Computed values

Cu3VTe3Se in R3m, No. 160 / r²SCAN / magnetic moment: 0.00 μB/atom
zirconium germanide Zr5Ge4 in P4/m, No. 83 / r²SCAN / magnetic moment: 0.00 μB/atom